DFT results

- α-cristobalite SiO2(101) with 4.9 single silanols per nm², reaction O-Zr(MeCp)2(OMe)* + H2O → O-Zr(MeCp)2(OH)* + MeOH (co-reactant's ligand exchange; following O-H* + Zr(MeCp)2Me(OMe) → O-Zr(MeCp)2(OMe)* + CH4; the grafted Zr is bonded to one O of the surface), 1.63 nm² cell: HSE06-D3(BJ)//r²SCAN+rVV10 with a ωB97M-V cluster correction (remark: r2SCAN+rVV10 missed its lab check on barriers; a higher saddle may lie on the way) intrinsic activation energy (adsorbed state to transition state) 0.82 eV, E_TS relative to the separated reactants 0.36 eV, reverse activation barrier E_a,r with respect to the adsorbed products 0.81 eV
- Si(100)-(2×1), with one Cl on each dimer atom, etch step (*Si)2(*SiCl)SiCl + H2O(g) → (*Si)2SiCl(OH) + *SiHCl (H2O breaking the Si-Si dimer bond), 1.18 nm² cell: rev-vdW-DF2//r²SCAN+rVV10 (remark: r2SCAN+rVV10 missed its lab check on barriers) barrier height ΔE‡ above the adsorbed pre-reaction complex 1.49 eV, effective activation energy E_a,eff (greatest rise from any state to any later state) 1.49 eV
- β-Si3N4(0001) with 6.0 NH2 and 6.0 NH per nm², etch step (*N)2(*NH)SiF + HF(g) + MeOH(g) → (*N)2SiF2···*NH2 + CH3OH(g) (HF adding across the Si-N back bond (to *NH), with MeOH as the proton's relay), 1.50 nm² cell: rev-vdW-DF2//r²SCAN+rVV10 (remark: r2SCAN+rVV10 missed its lab check on barriers; a higher saddle may lie on the way) barrier height ΔE‡ above the adsorbed pre-reaction complex 1.29 eV, barrier height relative to the separated reactants -0.14 eV, reverse activation barrier with respect to the adsorbed final state 0.33 eV, overall reaction barrier, taken as the greatest climb from any state to a later one on the energy profile including desorption 1.60 eV
- (100) germanium with a 2×1 dimer reconstruction and every dimer atom singly H-terminated, etch step (*Ge)2(*GeH)GeF + HCl(g) → (*Ge)2GeClF + *GeH2 (HCl breaking the Ge-Ge dimer bond), simulation cell of 1.28 nm²: HSE06-D3(BJ)//r²SCAN+rVV10 (remark: r2SCAN+rVV10 missed its lab check on barriers) barrier height ΔE‡ above the adsorbed pre-reaction complex 1.59 eV